DFT results

Formula & Space group & Case & Functional & net magnetic moment μ [Bohr magnetons per atom] \\
\hline
SrFe3V4O12 & C2/m & - & PBE+U & 0.2 \\
CrN$_{5}$V$_{4}$ & I4/m & with the lattice vectors of Ti$_{4}$CrN$_{5}$ & LAK & 0.9 \\